formula & space group & case & theory & remark & defect formation energy relative to the lowest-energy Ti site at the Si-rich limit where a native defect becomes spontaneous [eV] \\
\hline
NiSi2 & Fm-3m & interstitial Ti & r2SCAN & not checked against measurements; the real crystal may never be dilute in its defects & 0.26 \\